Calculations on gaseous BBr3(OMe2) (name: tribromo(dimethyl ether)boron) with ωB97X-D3(BJ) yield a minimum center–ligand bond length r(B–Br) of 1.978 Å, a longest B–Br distance from the central atom to a ligand of 1.991 Å, a distance between the boron and oxygen atoms of 1.598 Å, a smallest bromine–boron–bromine angle of 111 °, a ∠(Br–B–Br)_max of 113 ° and a smallest angle between B–Br and B–O bonds at the same B atom of 106 °.